{"formula": "ZrB2", "sg": "P6/mmm", "case": "AlB2-type structure, in shear on (0001) along [1-100], other stresses relaxed", "xc": "r²SCAN", "ε⊥ (normal to the slip plane) at shear strain γ = 1.4% [%]": 0.0, "ε⊥ (normal to the slip plane) at shear strain γ = 3.5% [%]": 0.2, "ε⊥ (normal to the slip plane) at shear strain γ = 7% [%]": 0.7, "ε⊥ (normal to the slip plane) at shear strain γ = 10.5% [%]": 1.4, "ε⊥ (normal to the slip plane) at shear strain γ = 14% [%]": 2.6, "ε⊥ (normal to the slip plane) at shear strain γ = 17.5% [%]": 3.9}
{"formula": "AlN", "sg": "P63mc", "case": "wurtzite structure, in shear on (11-20) along [0001], other stresses relaxed", "xc": "r²SCAN", "remark": "past the first instability in r2SCAN", "ε⊥ (normal to the slip plane) at shear strain γ = 28% [%]": -5.4, "ε⊥ (normal to the slip plane) at shear strain γ = 31.5% [%]": -8.0, "ε⊥ (normal to the slip plane) at shear strain γ = 35% [%]": -19.5}
{"formula": "cubic Ge", "sg": "Fd-3m, #227", "case": "in shear on (110) along [1-10], other stresses relaxed", "xc": "r²SCAN", "ε⊥ (normal to the slip plane) at shear strain γ = 21% [%]": -2.0, "ε⊥ (normal to the slip plane) at shear strain γ = 24.5% [%]": -2.7, "ε⊥ (normal to the slip plane) at shear strain γ = 28% [%]": -3.7, "ε⊥ (normal to the slip plane) at shear strain γ = 31.5% [%]": -4.8, "ε⊥ (normal to the slip plane) at shear strain γ = 35% [%]": -6.1, "ε⊥ (normal to the slip plane) at shear strain γ = 38.5% [%]": -7.6}
{"formula": "Si", "sg": "Fd-3m, #227", "case": "ordered alloy formed by replacing 1 out of every 16 Si atoms with Se, neutral Si15Se cell of symmetry F-43m, in shear on (111) along [11-2], other stresses relaxed", "xc": "r²SCAN", "ε⊥ (normal to the slip plane) at shear strain γ = 1.4% [%]": 0.0, "ε⊥ (normal to the slip plane) at shear strain γ = 3.5% [%]": 0.1, "ε⊥ (normal to the slip plane) at shear strain γ = 7% [%]": 0.3, "ε⊥ (normal to the slip plane) at shear strain γ = 10.5% [%]": 0.5, "ε⊥ (normal to the slip plane) at shear strain γ = 14% [%]": 0.7, "ε⊥ (normal to the slip plane) at shear strain γ = 17.5% [%]": 0.8}
{"formula": "cubic GaAs", "sg": "F-43m, #216", "case": "under a constant hydrostatic tension of 2 GPa, in shear on (111) along [11-2], other stresses relaxed, stress and strain counted from the hydrostatic state", "xc": "r²SCAN", "ε⊥ (normal to the slip plane) at shear strain γ = 21% [%]": 0.3, "ε⊥ (normal to the slip plane) at shear strain γ = 24.5% [%]": 0.2, "ε⊥ (normal to the slip plane) at shear strain γ = 28% [%]": 0.1, "ε⊥ (normal to the slip plane) at shear strain γ = 31.5% [%]": -0.1, "ε⊥ (normal to the slip plane) at shear strain γ = 35% [%]": -0.4, "ε⊥ (normal to the slip plane) at shear strain γ = 38.5% [%]": -0.7}
{"formula": "cubic W", "sg": "Im-3m, #229", "case": "in biaxial tension in (110), equal strains in the plane, free along its normal", "xc": "r²SCAN", "remark": "past the first instability in r2SCAN", "εzz at εxx = εyy = 10% [%]": -8.9, "εzz at εxx = εyy = 12% [%]": -11.3, "εzz at εxx = εyy = 14% [%]": -14.1}
{"formula": "cubic Al", "sg": "Fm-3m, #225", "case": "in shear on (111) along [11-2], other stresses relaxed", "xc": "r²SCAN", "remark": "past the first instability in r2SCAN", "ε⊥ (normal to the slip plane) at shear strain γ = 17.5% [%]": 2.5, "ε⊥ (normal to the slip plane) at shear strain γ = 19% [%]": 2.8, "ε⊥ (normal to the slip plane) at shear strain γ = 21% [%]": 3.3, "ε⊥ (normal to the slip plane) at shear strain γ = 24.5% [%]": 4.0}
{"formula": "hexagonal Si3N4", "sg": "P6_3/m, #176", "case": "β-Si3N4-type structure, in shear on (11-20) along [0001], other stresses relaxed", "xc": "r²SCAN", "ε⊥ (normal to the slip plane) at shear strain γ = 21% [%]": -0.1, "ε⊥ (normal to the slip plane) at shear strain γ = 24.5% [%]": 0.0, "ε⊥ (normal to the slip plane) at shear strain γ = 26.2% [%]": 0.1, "ε⊥ (normal to the slip plane) at shear strain γ = 28% [%]": 0.4}
{"formula": "tetragonal WSi2", "sg": "I4/mmm, #139", "case": "C11b structure, in shear on (001) along [100], other stresses relaxed", "xc": "r²SCAN", "remark": "past the first instability in r2SCAN", "ε⊥ (normal to the slip plane) at shear strain γ = 24.5% [%]": 3.0, "ε⊥ (normal to the slip plane) at shear strain γ = 26.2% [%]": 4.0, "ε⊥ (normal to the slip plane) at shear strain γ = 28% [%]": 5.9}
{"formula": "Au", "sg": "Fm-3m", "case": "in shear on (110) along [1-10], other stresses relaxed", "xc": "r²SCAN", "ε⊥ (normal to the slip plane) at shear strain γ = 1.4% [%]": 0.0, "ε⊥ (normal to the slip plane) at shear strain γ = 3.5% [%]": -0.1, "ε⊥ (normal to the slip plane) at shear strain γ = 7% [%]": -0.6, "ε⊥ (normal to the slip plane) at shear strain γ = 10.5% [%]": -1.3, "ε⊥ (normal to the slip plane) at shear strain γ = 12.2% [%]": -1.8, "ε⊥ (normal to the slip plane) at shear strain γ = 14% [%]": -2.2}
{"formula": "cubic NiAl", "sg": "Pm-3m, #221", "case": "in shear on (110) along [001], other stresses relaxed", "xc": "r²SCAN", "ε⊥ (normal to the slip plane) at shear strain γ = 1.4% [%]": 0.0, "ε⊥ (normal to the slip plane) at shear strain γ = 3.5% [%]": 0.2, "ε⊥ (normal to the slip plane) at shear strain γ = 7% [%]": 0.9, "ε⊥ (normal to the slip plane) at shear strain γ = 10.5% [%]": 1.9, "ε⊥ (normal to the slip plane) at shear strain γ = 14% [%]": 3.2, "ε⊥ (normal to the slip plane) at shear strain γ = 17.5% [%]": 4.7}
{"formula": "cubic CoSi2", "sg": "Fm-3m, #225", "case": "fluorite-type structure, in shear on (001) along [100], other stresses relaxed", "xc": "r²SCAN", "remark": "past the first instability in r2SCAN", "ε⊥ (normal to the slip plane) at shear strain γ = 10.5% [%]": -1.2, "ε⊥ (normal to the slip plane) at shear strain γ = 14% [%]": -2.0, "ε⊥ (normal to the slip plane) at shear strain γ = 15.8% [%]": -2.4, "ε⊥ (normal to the slip plane) at shear strain γ = 17.5% [%]": -2.8, "ε⊥ (normal to the slip plane) at shear strain γ = 21% [%]": -3.1, "ε⊥ (normal to the slip plane) at shear strain γ = 24.5% [%]": -3.3}
{"formula": "rhombohedral Al2O3", "sg": "R-3c, #167", "case": "corundum-type structure, in biaxial tension in (10-10), equal strains in the plane, free along its normal", "xc": "r²SCAN", "remark": "past the first instability in r2SCAN", "εzz at εxx = εyy = 12% [%]": -3.8}
{"formula": "cubic Pt", "sg": "Fm-3m, #225", "case": "in shear on (110) along [001], other stresses relaxed", "xc": "r²SCAN", "remark": "a lower, probably false magnetic state was set aside; past the first instability in r2SCAN", "ε⊥ (normal to the slip plane) at shear strain γ = 7% [%]": -0.6, "ε⊥ (normal to the slip plane) at shear strain γ = 10.5% [%]": -1.4, "ε⊥ (normal to the slip plane) at shear strain γ = 12.2% [%]": -1.9, "ε⊥ (normal to the slip plane) at shear strain γ = 13.1% [%]": -2.1, "ε⊥ (normal to the slip plane) at shear strain γ = 14% [%]": -2.4, "ε⊥ (normal to the slip plane) at shear strain γ = 15.8% [%]": -2.9}
{"formula": "Nb", "sg": "Im-3m", "case": "in shear on (123) along [-1-11], other stresses relaxed", "xc": "r²SCAN", "remark": "the structure may change to another form before the highest stress", "ε⊥ (normal to the slip plane) at shear strain γ = 17.5% [%]": -0.5, "ε⊥ (normal to the slip plane) at shear strain γ = 21% [%]": 0.2, "ε⊥ (normal to the slip plane) at shear strain γ = 22.8% [%]": 0.5, "ε⊥ (normal to the slip plane) at shear strain γ = 24.5% [%]": 0.8}
{"formula": "tetragonal BaTiO3", "sg": "P4mm, #99", "case": "tetragonal perovskite structure, in shear on (010) along [001], other stresses relaxed", "xc": "r²SCAN", "remark": "in r2SCAN the structure is unstable, or nearly so, even before it's strained", "ε⊥ (normal to the slip plane) at shear strain γ = 1.4% [%]": 2.2, "ε⊥ (normal to the slip plane) at shear strain γ = 1.92% [%]": 2.3, "ε⊥ (normal to the slip plane) at shear strain γ = 2.4% [%]": 2.4, "ε⊥ (normal to the slip plane) at shear strain γ = 3.5% [%]": 2.6, "ε⊥ (normal to the slip plane) at shear strain γ = 7% [%]": 4.0, "ε⊥ (normal to the slip plane) at shear strain γ = 10.5% [%]": 6.5}